DFT results

ZnO in P6<sub>3</sub>mc, #186, wurtzite structure, in compression along [10-10], other stresses relaxed by r2SCAN => Young's modulus (at small strain) 121 GPa
CoSi in P213, B20 structure, in tension along [100], other stresses relaxed by r2SCAN => Young's modulus (at small strain) 331 GPa
BeO in P63mc, wurtzite structure, in tension along [10-10], other stresses relaxed by r2SCAN => Young's modulus (at small strain) 413 GPa
TiO<sub>2</sub> in P4<sub>2</sub>/mnm, #136, rutile-type structure, in tension along [100], other stresses relaxed by r2SCAN => Young's modulus (at small strain) 153 GPa
Pt2Si in I4/mmm, in tension along [100], other stresses relaxed by r2SCAN => Young's modulus (at small strain) 147 GPa
CdTe in F-43m, #216, in tension along [210], other stresses relaxed by r2SCAN => Young's modulus (at small strain) 32 GPa
HfC in Fm-3m, #225, in tension along [110], other stresses relaxed by r2SCAN => Young's modulus (at small strain) 461 GPa
Sb<sub>2</sub>Te<sub>3</sub> in R-3m, #166, tetradymite structure, in tension along [0001], other stresses relaxed by r²SCAN+rVV10 => Young's modulus (at small strain) 25.3 GPa
NbC in Fm-3m, #225, in tension along [100], other stresses relaxed by r2SCAN => Young's modulus (at small strain) 637 GPa
Ni3Al in Pm-3m, L12 structure, in tension along [111], other stresses relaxed by PBEsol => Young's modulus (at small strain) 351 GPa